Simulation summary

According to DFT (PBEsol), a (0001) slab of WMo$_2$ (P$\bar{3}$m1) (thickness t = 8.2 Å) has a theoretical band gap of 0.00 eV.